Computed values

According to ωB97M-V//r2SCAN+rVV10, the reaction Al(HCOO)3* → Al vacancy + Al(HCOO)3(g) at a top Al atom (originally bonded to 3 F and 3 O) on fluorinated α-Al2O3(0001), with 10.2 F per nm² (in a rebuilt form of the surface, 1.37 nm² cell) (remark: not checked against measurements; the starting site has a lower form; the surface has many rebuilt forms, and lower ones may exist) has an E_des of the etch product of 5.68 eV.

According to ωB97M-V//r2SCAN+rVV10, the reaction Al(Me2amd)2* + F* → AlF(Me2amd)2(g) (Me2amd = N,N'-dimethylacetamidinate) at the added Al atom (originally bonded to 5 F) on α-AlF3(01-12) with an added AlF3 monomer (1.92 nm^2 surface supercell) (remark: not checked against measurements; a state may be metastable) has an E_des of the etch product of 3.82 eV.

According to r2SCAN+rVV10, the reaction Hf(hfac)2* + 2 F* → HfF2(hfac)2(g) at the added Hf atom (originally bonded to 6 F) on HfF4(100) plus one HfF4 unit (1.52 nm^2 surface supercell) (remark: not checked against measurements) has an E_des of the etch product of 2.88 eV.

According to r2SCAN+rVV10, the reaction Ni(OH)* + Cl* → Ni vacancy + NiCl(OH)(g) at a top Ni atom (originally bonded to 5 Cl) on NiCl2(10-14) (1.44 nm² cell) (remark: not checked against measurements) has an E_des of the etch product of 3.93 eV.

At the rev-vdW-DF2//r2SCAN+rVV10 level, the reaction Fe* + 2 Cl* → Fe vacancy + FeCl2(g) at a top Fe atom (originally bonded to 5 Cl) on FeCl2(10-14) (1.50 nm² cell) (remark: not checked against measurements; includes a rearrangement of the surface; its electronic state is in doubt; the vacancy's form may be peculiar to r2SCAN+rVV10) shows an E_des of the etch product of 1.51 eV.

According to r2SCAN+rVV10, the reaction La(N2H4)* + 3 F* → La vacancy + LaF3(N2H4)(g) at a top La atom (originally bonded to 9 F) on LaF3(0001) (1.33 nm² cell) (remark: not checked against measurements) has an E_des of the etch product of 6.30 eV.

According to RPBE//r2SCAN+rVV10, the reaction Zr(CO)* + 4 F* → Zr vacancy + ZrF4(CO)(g) at a top Zr atom (originally bonded to 6 F) on β-ZrF4 (100) facet (1.54 nm^2 surface supercell) (remark: not checked against measurements) has an E_des of the etch product of 0.40 eV.

According to RPBE//r2SCAN+rVV10, the reaction Hf(N2H4)* + 4 Cl* → Hf vacancy + HfCl4(N2H4)(g) at a top Hf atom (originally bonded to 4 O and 3 Cl) on chlorinated monoclinic HfO2(-111), with 9.2 Cl per nm² (1.31 nm² cell) (remark: not checked against measurements; includes the strain of a crowded layer; may include a rearrangement of the surface) has an E_des of the etch product of 0.32 eV.

According to r2SCAN+rVV10, the reaction ZnCl2(CH3CN)* + 2 H* (on O) → Zn vacancy holding 2 H + ZnCl2(CH3CN)(g) at a top Zn atom (originally bonded to 3 O) on bare wurtzite ZnO(10-10) (1.34 nm² cell) (remark: not checked against measurements; a state may be metastable) has an E_des of the etch product of 3.25 eV.

At the HSE06-D3(BJ)//r2SCAN+rVV10 level, the reaction Zr(acac)4* → Zr vacancy + Zr(acac)4(g) at a top Zr atom (originally bonded to already come out onto the surface, 6.4 Å from its site, and has 6 F) on fluorinated m-ZrO2(-111) with 18.0 F/nm² (restructured surface, 1.33 nm² supercell) (remark: not checked against measurements; a state may be metastable; crowded by its periodic images; includes a rearrangement of the surface; the surface has many rebuilt forms, and lower ones may exist; the surface is metastable, as it has a lower form) shows an E_des of the etch product of 3.71 eV.

According to ωB97M-V//r2SCAN+rVV10, the reaction CoI* + Cl* → Co vacancy + CoClI(g) at a top Co atom (originally bonded to 5 Cl) on CoCl2(10-14) (1.49 nm^2 surface supercell) (remark: not checked against measurements) has an E_des of the etch product of 3.06 eV.

According to r2SCAN+rVV10, the reaction Zn(C2H5)2* → Zn vacancy + Zn(C2H5)2(g) at a top Zn atom (originally bonded to 4 Cl) on δ-ZnCl2(100) (1.82 nm² cell) (remark: not checked against measurements; a state may be metastable) has an E_des of the etch product of 1.49 eV.

At the rev-vdW-DF2//r2SCAN+rVV10 level, the reaction Ga(CH3)2* + F* → Ga vacancy + GaF(CH3)2(g) at a top Ga atom (originally bonded to 5 F) on amorphous GaF3 (1.39 nm^2 surface supercell) (remark: not checked against measurements; a state may be metastable; one site of one small amorphous model) shows an E_des of the etch product of 1.92 eV.

According to r2SCAN+rVV10, the reaction Ag(NH3)* + Cl* → Ag vacancy + AgCl(NH3)(g) at a top Ag atom (originally bonded to 4 Cl) on AgCl(100) (1.81 nm^2 surface supercell) (remark: not checked against measurements; the whole slab distorted, so it may not be the real surface) has an E_des of the etch product of 2.43 eV.

At the ωB97M-V//r2SCAN+rVV10 level, the reaction HfBr* + 3 F* → HfF3Br(g) at the added Hf atom (originally bonded to 6 F) on HfF4(100) plus one HfF4 unit (1.52 nm^2 surface supercell) (remark: not checked against measurements) shows an E_des of the etch product of 2.09 eV.

At the ωB97M-V//r2SCAN+rVV10 level, the reaction Li(CH3CN)* + F* → Li vacancy + LiF(CH3CN)(g) at a top Li atom (originally bonded to 5 F) on LiF(100) (1.18 nm^2 surface supercell) (remark: not checked against measurements) shows an E_des of the etch product of 3.56 eV.

According to r2SCAN+rVV10, the reaction Ga(C2H5)2* + F* → Ga vacancy + GaF(C2H5)2(g) at a top Ga atom (originally bonded to 3 F and 2 O) on fluorinated β-Ga2O3(010) with 11.6 F/nm² (1.37 nm^2 surface supercell) (remark: not checked against measurements; a state may be metastable; the surface is metastable, as it has a lower form) has an E_des of the etch product of 3.47 eV.

At the r2SCAN+rVV10 level, the reaction YCl3* → Y vacancy + YCl3(g) at a top Y atom (originally bonded to 8 F) on YF3(010) (1.66 nm^2 surface supercell) (remark: not checked against measurements) shows an E_des of the etch product of 6.31 eV.

At the rev-vdW-DF2//r2SCAN+rVV10 level, the reaction InCl3(PMe3)2* + 3 H* (on O) → In vacancy holding 3 H + InCl3(PMe3)2(g) at a top In atom (originally bonded to 5 O) on clean bixbyite In2O3(111) (1.78 nm^2 surface supercell) (remark: not checked against measurements; a state may be metastable) shows an E_des of the etch product of 2.14 eV.

According to ωB97M-V//r2SCAN+rVV10, the reaction Sr(acac)* + F* → Sr vacancy + SrF(acac)(g) at a top Sr atom (originally bonded to 7 F) on SrF2(111) (1.29 nm^2 surface supercell) (remark: not checked against measurements) has an E_des of the etch product of 5.96 eV.

At the r2SCAN+rVV10 level, the reaction In(py)2* + 3 F* → In vacancy + InF3(py)2(g) (py = pyridine) at a top In atom (originally bonded to 6 F) on InF3(01-12) (1.17 nm^2 surface supercell) (remark: not checked against measurements; a state may be metastable; crowded by its periodic images) shows an E_des of the etch product of 4.18 eV.

At the ωB97M-V//r2SCAN+rVV10 level, the reaction Zn(hfac)2* → Zn(hfac)2(g) at the added Zn atom (originally bonded to 5 F) on ZnF2(110) plus one ZnF2 unit (1.65 nm^2 surface supercell) (remark: not checked against measurements; a structure isn't fully relaxed) shows an E_des of the etch product of 2.59 eV.

According to rev-vdW-DF2//r2SCAN+rVV10, the reaction La(NH3)2* + 3 Cl* → La vacancy + LaCl3(NH3)2(g) at a top La atom (originally bonded to 8 Cl) on LaCl3(10-10) (1.96 nm^2 surface supercell) (remark: not checked against measurements; a state may be metastable) has an E_des of the etch product of 4.01 eV.

According to ωB97M-V//r2SCAN+rVV10, the reaction Mg(hfac)2* → Mg vacancy + Mg(hfac)2(g) at a top Mg atom (originally bonded to 5 Cl) on MgCl2(10-14) (1.56 nm^2 surface supercell) (remark: not checked against measurements) has an E_des of the etch product of 2.35 eV.

At the ωB97M-V//r2SCAN+rVV10 level, the reaction Mn(TMEDA)* + 2 Cl* → Mn vacancy + MnCl2(TMEDA)(g) (TMEDA = tetramethylethylenediamine) at a top Mn atom (originally bonded to 5 Cl) on MnCl2(10-14) (1.58 nm^2 surface supercell) (remark: not checked against measurements) shows an E_des of the etch product of 2.73 eV.

According to r2SCAN+rVV10, the reaction CuCl(PF3)* → CuCl(PF3)(g) at the added Cu atom (originally bonded to 3 Cu) on Cu(111) + adatom (1.37 nm^2 surface supercell) (remark: not checked against measurements) has an E_des of the etch product of 1.97 eV.

According to HSE06-D3(BJ)//r2SCAN+rVV10, the reaction Al(OCH3)2* + F* → Al vacancy + AlF(OCH3)2(g) at a top Al atom (originally bonded to 4 F and 2 O) on amorphous AlOF (restructured surface, 1.39 nm² supercell) (remark: not checked against measurements; one site of one small amorphous model) has an E_des of the etch product of 6.12 eV.